Computed values

compound  case  method  remark  bond order (Wiberg) of the Ge–H linkage to the departing fragment  IAO partial charge of the central Ge [e]  leaving H atom charge (IAO) [e]  WBI of the forming Ge–O bond
transition state in the aqueous cleavage of the Ge-H bond of GeH2(SiH3)-H (a cluster model of SiGe) by acid hydrolysis with H3O⁺  3 further explicit waters, etchant at 1 mol/L, direct path with no adduct; at this point: Ge-O forms, Ge-H breaks and 2 H transfers  ωB97M-V/SMD//B3LYP-D4  -  0.39  0.45  -0.14  0.24
the transition state in the aqueous oxidation of the Ge-H bond of GeH2(SiH3)-H (a cluster model of SiGe) by H2SO5  3 further explicit waters, etchant at 1 mol/L, its parts already together, one-step oxidation; at this point: Ge-O forms, H-O forms, Ge-H breaks, O-O breaks and H transfer  ωB97M-V/SMD//B3LYP-D4  probably too high, as this functional overestimates saddles with a long O-O bond  0.68  0.28  0.01  0.11